Computed values

Crystal, Case, Functional, Remark, per-cell infrared absorption intensity for light polarized normal to the surface [km/mol]
otherwise H-passivated (110) surface of Si, "band of the Si-H stretch of SiH3 bonded to Si (one mode per cell) at the reacting site before the step SiH3* → SiH* + H2(g) (at two bonded surface atoms (Si-SiH3 and Si-H)), 1.3 nm² cell", r2SCAN+rVV10, "not checked against measurements; this method's intensities are noisy on Si and Ge, and weak ones by twofold or more", 0.3
low-cristobalite SiO2(101) (single-silanol coverage: 4.9 nm⁻²), "band of the wag of CH2 bonded to C and N (mixed with the umbrella of CH3 bonded to C; 3 modes per cell) at the reacting site after the step O-H* + Hf(NEtMe)4 → O-Hf(NEtMe)3* + HNEtMe, 1.6 nm² cell", rev-vdW-DF2, not checked against measurements; the product may have lower forms, 3.3